First-principles data

Formula; Space group; Case; Method; Remark; Result
rutile stannic oxide; -; N–In defect pair (N_O–In_Sn), charge +3, spin 1/2, about C1 symmetry; r2SCAN on HSE06 geometries; -; "spin population summed over all In atoms 0.02 electrons; spin population summed over all N atoms 0.59 electrons; spin population summed over all O atoms 0.37 electrons; spin population summed over all Sn atoms 0.02 electrons"
gas-phase reaction RhClI₂ + HI → RhI₃ + HCl; -; -; r2SCAN-D4//ωB97X-D3(BJ); "the same calculation in ωB97M-V missed its lab check on transition metals' reaction enthalpies; a ground state's spin is unsure"; 298 K reaction enthalpy -48.0 kJ/mol
rearranged form of amorphous Ta2O5 with OH, after adsorbing 6.3 HCl per nm²; -; reaction HCl(g) → HCl(surface, split or whole), 1.27 nm² cell; rev-vdW-DF2//r2SCAN+rVV10; "not checked against measurements; a rebuilt layer, which a real surface needn't reach; one patch of a glass that a learned potential made; the starting surface has a lower form"; "cumulative average reaction energy up to this coverage, starting from zero -0.79 eV; average reaction energy from 4.7 per nm² to this coverage -0.42 eV"
gas-phase dissociative electron attachment e⁻ + LaCp2(SH) → LaCp2⁻ + SH; -; -; B2GP-PLYP-D3(BJ)//ωB97X-D3(BJ); "not checked against measurements; a ground state's spin is unsure"; thermochemical threshold at 0 K 3.67 eV
c-boron nitride; -; Nb atom occupying a B lattice site; DD-RSH-CAM; -; "d_min(Nb–N), q = +2 1.83 Å; off-centre displacement of the Nb atom at charge +2 0.04 Å; d_min(Nb–N), q = +1 1.87 Å; off-centre displacement of the Nb atom at charge +1 0.03 Å; d_min(Nb–N), q = 0 1.89 Å; off-centre displacement of the Nb atom at charge 0 0.02 Å"
amorphous Si₂N₂O with NH₂, OH and NH surface densities of 1.7, 3.4 and 3.4 nm⁻², respectively; -; "etch step (*NH)(*O)SiF2 + HF(g) + NH3(g) → (*NH)SiF3 + *OH + NH3(g) (HF breaking the Si-O back bond, with NH3 as the proton's relay; once the site has reacted with 1 HF), at the Si that starts bonded to F at 1.58, F at 1.60, O at 1.62 and N at 1.68 Å, whose 1.62 Å bond breaks, 1.18 nm² cell"; r2SCAN+rVV10; "its edge-sharing tetrahedra may be unusually reactive; one patch of a glass that a learned potential made; one site of one small amorphous model; the surface is metastable, as it has a lower form"; "equilibrium length of the product's new Si-F bond 1.60 Å; equilibrium length of the product's new O-H bond 0.99 Å"
MFM capacitor at V = 0 (film: Pca21 Hf₀.₅Zr₀.₅O₂ (001), both electrodes: TiN (111) with N termination); -; 8 cation planes thick, ordered alloy, rock-salt TiN strained to fit the film, abrupt single-domain model, polarization counted from cubic fluorite, with 1/2 O removed for each outermost cation at its top interface, at the bottom electrode; RPBE on r2SCAN+rVV10 geometries; "the same calculation in r2SCAN+rVV10 missed its lab check; an electrode reconstructed; includes any change in the interface's bonding"; ΔφBn on switching P from pointing toward the electrode to pointing away from it -1.72 eV
Si–Sb bond cleavage in SiF₃–SbH₂ (cluster model of Sb-doped Si) by aqueous HF₂⁻; -; 3 further explicit waters, etchant at 1 mol/L, associative path; ωB97M-V/SMD//B3LYP-D4; this method missed its lab check; "Gibbs free energy of the fourth transition state (H transfer) relative to the separated reactants at 25 °C -14.2 kJ/mol; free energy of the product complex with respect to the isolated reactants at 25 °C -125.7 kJ/mol"
acetylacetone (enol) adsorbed on GaAs(100)-(2×2), ending in As dimers with one H each; -; coverage 0.78 per nm², intact; r2SCAN+rVV10; -; "net charge of the adsorbed species by Bader partitioning -0.05 e; vacuum level shift ΔE_vac due to adsorption -0.80 eV"
product complex of the gas-phase ligand exchange Ti(CH3CH(CH3)O)4 + Si2H6 → TiH(CH3CH(CH3)O)3 + CH3CH(CH3)OSiH2SiH3; -; singlet; ωB97X-D3(BJ); -; "ΔS with respect to the free reactants at 298 K and 1 bar -185.1 J/(mol K); q_Hirshfeld (first reactant fragment) 0.06 e"
non-crystalline InGaZnO₄ with OH, rearranged, then with 3.4 chlorine per nm² replacing OH; -; recoil ejection of InCl from the surface, kick along the outward normal to the group InCl as a whole, which has 4 In-O bonds to the surface and whose In lies 1.89 Å below the highest atom, 1.16 nm² cell at 0 K, one trajectory after a recoil of 14.02 eV, the departing fragment being the kicked atoms with any ligands that hung on them, less any that have broken away; r2SCAN molecular dynamics; a learned potential made the glass; "E⊥ of the departing fragment at 122.8 fs 2.06 eV; E⊥ of the departing fragment at 157.3 fs 1.32 eV; E⊥ of the departing fragment at 196.3 fs 1.24 eV"
wurtzite zinc(II) oxide; -; Ir atom occupying a Zn lattice site, charge +1, spin 1, about Cs symmetry, nucleus: O with 4 Zn at 1.96 to 1.97 Å, 5.11 Å from the atom with the most spin, mean of 2 alike; DD-PBE0 on HSE06 geometries; -; "¹⁷O isotropic hyperfine coupling constant -2.70 MHz; uniaxial hyperfine constant b of the oxygen-17 nucleus (A∥ = a + 2b) -0.46 MHz; CQ(¹⁷O) -0.17 MHz; spin-up minus spin-down electron count in the atom's Voronoi cell 0.005 electrons"
lone Mn atom adsorbed on Mo(110) with both in-plane lattice constants expanded by 3%; -; -; r2SCAN+rVV10; -; "nearest Mo neighbor distance in the transition-state geometry of the most favorable hop 2.57 Å; vertical distance above the clean surface's outermost atom at the saddle of the minimum-barrier hop 2.07 Å; Bader charge at the saddle point of the lowest-barrier hop 0.23 e; absolute Hirshfeld spin moment of the adatom at the saddle point of the easiest hop 4.43 Bohr magnetons"
F_N substitutional defect near the Al₂O₃/GaN(0001) interface; -; 4.7 Å into the GaN from interface 1, the Ga face, (0001), of GaN against Al2O3; TASK; "one site in one model; shallow levels aren't counted"; "most stable defect charge state with the Fermi energy at the valence-band maximum of GaN 2 e; stable charge state at the CBM of GaN 0.00 e"
Hf(NH₃)I₄* dissociation into HfI₄* and NH₃* on the Hf/N-terminated HfN(100) surface; -; -; RPBE//rev-vdW-DF2; only an estimate, as no saddle converged; forward barrier Ea,fwd, referenced to the adsorbed reactant 0.62 eV
6-layer WS₂ with the layer registry AbA/BcB/AbA/CaC/AbA/BcB; -; sites lettered from the bottom, anions in capitals; HSE06 on r2SCAN+rVV10 geometries; not checked against measurements; "valence-band maximum (VBM) at Γ vs. vacuum above the slab -5.553 eV; fraction of the VBM probability density in layer 1 from the bottom 6 %; fraction of the VBM probability density in layer 2 from the bottom 27 %; fraction of the VBM probability density in layer 3 from the bottom 31 %; fraction of the VBM probability density in layer 4 from the bottom 21 %; fraction of the VBM probability density in layer 5 from the bottom 12 %"
bare W(110); -; band of the symmetric C-H stretch of CH3 bonded to C (one mode per cell) at the reacting site after the step EtSH → SEt* + H* (EtSH dissociates at a bond to H), 1.1 nm² cell; rev-vdW-DF2; "such values missed their lab check in r2SCAN+rVV10; the product may have lower forms"; harmonic frequency ω 2931 cm^-1
cubic Y2O3; Ia-3; Sb on Y's site, charge +1, spin 1/2, on the Y site with 6 O at a mean 2.28 Å, about C3 symmetry, nucleus: Y with 6 O at 2.27 to 2.31 Å, 5.3 Å from the atom with the most spin, mean of 3 alike; HSE06; "this charge is never the stable one; the isotropic part lacks core polarization"; "yttrium-89 principal hyperfine coupling closest to zero -1.15 MHz; ⁸⁹Y hyperfine A-tensor eigenvalue of second-largest magnitude -1.19 MHz; ⁸⁹Y principal hyperfine coupling constant (largest in magnitude) -1.31 MHz"
β-Ga2O3; C2/m; C on O's site next to a vacancy of O, on the O site with 4 Ga neighbours at a mean 2.01 Å and the O site with 3 Ga neighbours at a mean 1.87 Å, net spin 1 μB at charge +3 and 0 μB at charge +2; HSE06; "one charge is never the lowest (negative U); the pair isn't bound at some charges; the host also self-traps holes; such energies were too low in their lab check"; vertical photoionisation energy for hole release from charge state +3 2.43 eV
hafnium zirconate; Pc; N atom occupying an O lattice site, on the O site with 2 Hf + 1 Zr neighbours at a mean 2.11 Å, net spin 1 μB at charge +2 and 0 μB at charge +1, in a metastable form at charge +1; HSE06 + one-dimensional multiphonon theory; "other routes probably dominate; such values missed their lab check badly, and real capture can be far faster"; "direct NMP electron capture cross section, 300 K, charge state +2 1e-24 cm²; direct NMP electron capture cross section, 450 K, charge state +2 2.2e-23 cm²; Cn (300 K, direct multiphonon capture, defect charge q = +2 before capture) 8.7e-18 cm³/s"
otherwise H-covered 3C-SiC(001)-2×1; -; reaction GeH4(g) → GeH3* + H* (dissociative adsorption) at the two atoms of one dimer (bare Si and bare Si), 1.52 nm² cell; transition-state theory on HSE06-D3(BJ)//r2SCAN+rVV10; r2SCAN+rVV10 missed its lab check on barriers; "log10 k (s⁻¹) for barrier crossing from the adsorbed state, 1100 °C 12.0; log10 k (s⁻¹) for barrier crossing from the adsorbed state, 1350 °C 12.1; log10 k (s⁻¹) for barrier crossing from the adsorbed state, 1600 °C 12.1"
pyridine adsorbed on bare zinc-blende ZnS(110); -; coverage 0.82 per nm², intact; HSE06-D3//r2SCAN+rVV10; the same calculation in r2SCAN+rVV10 missed its lab check; adsorption energy, defined as E(adsorbate/surface) − E(surface) − E(free adsorbate) -1.34 eV
lutetium-doped Hf₀.₅Zr₀.₅O₂ in the polar Pca2_1 phase, Lu on 6.25% of cation sites with compensating V_O on 1.56% of O sites; -; (001) film at 0% biaxial strain, one quasi-random Hf15Zr15Lu2O63 cell; r2SCAN+rVV10; not checked against measurements; computed Eg (counting any defect levels) 3.8 eV
Ti(CH2)(CH3)Cp2 adsorbed on Si/Ti-terminated Ti5Si3(0001); -; -; rev-vdW-DF2; "this method missed its lab check; a bond is so stretched that an adsorbate may be little more than its pieces; the program warned about an electronic state; an adsorbate's ring lies on the surface, and has nearly left its metal"; formation energy w.r.t. Ti(s) + CH₄(g) + H₂(g) 9.00 eV